formula, system, theory, remark, isotropic W-183 hyperfine coupling of the atom with the most spin (charge state +3) [MHz]
W_Ga with added H near the a-Al2O3/a-InGa3Zn2O8 interface, 0.6 Å into the amorphous InGa3Zn2O8 from interface 1, hybrid DFT (HSE06), one site in one model; the passivant doesn't stay bonded at the defect; this method missed its lab check, 756.8